First-principles data

[DFT-r2SCAN] Ga3AlSeTe5 (No. 8), antimony at the selenium position, on 1 of 5 sublattice sites: a-axis lattice constant = 13.90 Å, unit-cell edge length b = 4.159 Å, length of lattice vector c = 12.15 Å, average nearest-neighbor distance at the 2-coordinate dopant site = 2.606 Å, atomic volume change ΔΩ/Ω0 = 0.578 %
[DFT-r2SCAN] La3Pd2Si2N3 (I4/mmm): a-axis lattice constant = 3.911 Å, length of lattice vector c = 22.45 Å, density = 7.040 g/cc, mean nearest-neighbour distance = 2.187 Å, closest atom–atom distance = 1.735 Å
[DFT-r2SCAN] r-TiAl2, niobium at the aluminum position (next to 8 Al and 4 Ti), on 1 of 16 sublattice sites: a-axis lattice constant = 3.975 Å, length of lattice vector c = 24.18 Å, average nearest-neighbor distance at the 12-coordinate dopant site = 2.813 Å, atomic volume change ΔΩ/Ω0 = 1.327 %
[DFT-r2SCAN] RbWCl6 (No. 166): a-axis lattice constant = 9.549 Å, length of lattice vector c = 8.605 Å
[DFT-PBEsol] MgLa2P2, (100) film, thickness t ≈ 12 Å (ordered-cell indices): a-axis lattice constant = 3.987 Å, unit-cell edge length b = 7.656 Å, mean nearest-neighbour distance = 2.813 Å, thickness between the outermost atoms = 10.01 Å
[DFT-r2SCAN] Sr2ScIr4Ge3 (P-4m2): a-axis lattice constant = 4.211 Å, length of lattice vector c = 10.91 Å
[DFT-r2SCAN] SrAl2Se2Te2 (Cccm): a-axis lattice constant = 6.517 Å, unit-cell edge length b = 11.63 Å, length of lattice vector c = 11.39 Å
[DFT-PBEsol] La2Rh3PtP4 (No. 21), iron at the rhodium position (4-fold site), on 1 of 9 sublattice sites: a-axis lattice constant = 5.904 Å, unit-cell edge length b = 5.930 Å, length of lattice vector c = 9.502 Å, average nearest-neighbor distance at the 4-coordinate dopant site = 2.366 Å, atomic volume change ΔΩ/Ω0 = -0.411 %
[DFT-r2SCAN] MgZr2In (No. 123): a-axis lattice constant = 4.420 Å, length of lattice vector c = 4.469 Å, density = 6.115 g/cc, mean nearest-neighbour distance = 3.126 Å, average bond length from Zr to its 12 closest atoms = 3.137 Å
[DFT-r2SCAN] TaW2Mo8 (No. 12): a-axis lattice constant = 13.05 Å, unit-cell edge length b = 4.477 Å, length of lattice vector c = 6.897 Å, density = 12.52 g/cc, mean nearest-neighbour distance = 2.721 Å, angle β between the conventional lattice vectors a and c = 120.0 deg
[DFT-r2SCAN] CdAl4P4Se (No. 160), antimony at the selenium position, on 1 of 4 sublattice sites: a-axis lattice constant = 3.920 Å, length of lattice vector c = 49.68 Å, average nearest-neighbor distance at the 4-coordinate dopant site = 2.693 Å, atomic volume change ΔΩ/Ω0 = 0.879 %
[DFT-r2SCAN] Cu2In3 (No. 164): a-axis lattice constant = 4.500 Å, length of lattice vector c = 5.487 Å
[DFT-r2SCAN] Sn2Ge7C3 (Cm): a-axis lattice constant = 16.32 Å, unit-cell edge length b = 3.735 Å, length of lattice vector c = 7.461 Å
[DFT-r2SCAN] Nb2V3Al (No. 166), tungsten at the vanadium position, on 1 of 12 sublattice sites: a-axis lattice constant = 4.921 Å, length of lattice vector c = 13.15 Å, average nearest-neighbor distance at the 6-coordinate dopant site = 2.563 Å, atomic volume change ΔΩ/Ω0 = 0.843 %
[DFT-r2SCAN] YNi4Ge (No. 65): a-axis lattice constant = 5.006 Å, unit-cell edge length b = 8.295 Å, length of lattice vector c = 3.970 Å, density = 7.983 g/cc, mean nearest-neighbour distance = 2.476 Å, average bond length from Ge to its 8 closest atoms = 2.417 Å
[DFT-PBEsol] 2H-YCuO2 (No. 194), manganese at the yttrium position, on 1 of 8 sublattice sites: a-axis lattice constant = 3.458 Å, length of lattice vector c = 11.25 Å, average nearest-neighbor distance at the 6-coordinate dopant site = 2.095 Å, atomic volume change ΔΩ/Ω0 = -3.246 %
[DFT-r2SCAN] A15 Mo3Ge, tungsten at the molybdenum position, on 1 of 24 sublattice sites: a-axis lattice constant = 4.936 Å, average nearest-neighbor distance at the 14-coordinate dopant site = 2.867 Å, atomic volume change ΔΩ/Ω0 = 0.078 %
[DFT-r2SCAN] In2Ga4P5As (No. 156): a-axis lattice constant = 3.986 Å, length of lattice vector c = 19.60 Å
[DFT-r2SCAN] Ba4Au2AsP (No. 10), sulfur at the phosphorus position, on 1 of 4 sublattice sites: a-axis lattice constant = 8.172 Å, unit-cell edge length b = 4.723 Å, length of lattice vector c = 8.190 Å, average nearest-neighbor distance at the 6-coordinate dopant site = 3.234 Å, atomic volume change ΔΩ/Ω0 = -0.557 %
[DFT-r2SCAN] orthorhombic RuB2, gallium at the boron position, on 1 of 16 sublattice sites: a-axis lattice constant = 2.948 Å, unit-cell edge length b = 4.701 Å, length of lattice vector c = 4.078 Å, atomic volume change ΔΩ/Ω0 = 4.912 %
[DFT-r2SCAN] Pb6SSe2Te3 (No. 156), bromine at the selenium position (site 2 of 2), on 1 of 8 sublattice sites: a-axis lattice constant = 4.486 Å, length of lattice vector c = 21.90 Å, average nearest-neighbor distance at the 6-coordinate dopant site = 3.261 Å, atomic volume change ΔΩ/Ω0 = 0.778 %
[DFT-r2SCAN] PdCuSn (No. 139): a-axis lattice constant = 3.855 Å, length of lattice vector c = 13.42 Å
[DFT-r2SCAN] ScInAl (P-6m2): a-axis lattice constant = 4.653 Å, length of lattice vector c = 3.253 Å, density = 5.085 g/cc, mean nearest-neighbour distance = 2.838 Å, closest atom–atom distance = 2.686 Å
[DFT-r2SCAN] δ′-NbN (No. 194), silver at the niobium position, on 1 of 18 sublattice sites: a-axis lattice constant = 2.989 Å, length of lattice vector c = 5.555 Å, average nearest-neighbor distance at the 6-coordinate dopant site = 2.357 Å, atomic volume change ΔΩ/Ω0 = 0.816 %